crystal; symmetry; system; theory; remark; result
In2MnO6Zn; R3; Pb dopant on an In site (site 1 of 2), 1 in 8; GW (G0W0 from HSE06); -; calculated HOMO-LUMO energy gap ΔE_HL 1.730 eV
4H-CSi; -; Rh dopant on a Si site (site 2 of 2), 1 in 16; LDA; -; calculated HOMO-LUMO energy gap ΔE_HL 0.000 eV
rhombohedral perovskite KNbO3; -; Ni dopant on a Nb site, 11.1% Ni; HSE06; -; "calculated HOMO-LUMO energy gap ΔE_HL 0.000 eV; largest atomic spin magnetic moment 0.049 μ_B"
chalcopyrite GeSb2Zn; -; Te dopant on a Sb site, 1 in 16; r²SCAN+D3(BJ)-ATM; -; calculated HOMO-LUMO energy gap ΔE_HL 0.000 eV
Ga4W; Im-3m; Nb dopant on a W site, 1 in 5; r²SCAN+SOC; -; calculated HOMO-LUMO energy gap ΔE_HL 0.000 eV
Ba2CuBiO6; I4/mmm; neutral O vacancy (site 1 of 2), 40-atom cell; HSE12s; doubtful: the moment doesn't fit the electron count, so bands are partly filled on this k-mesh; "calculated HOMO-LUMO energy gap ΔE_HL 0.000 eV; total spin moment m_s of the cell 1.75 μ_B; largest atomic spin magnetic moment 0.723 μ_B"
antiperovskite BiNSr3; -; -; PBEsol+D3; -; calculated HOMO-LUMO energy gap ΔE_HL 0.196 eV
ordered In0.5Ga0.5As; Pmm2; -; AM05; -; calculated HOMO-LUMO energy gap ΔE_HL 0.000 eV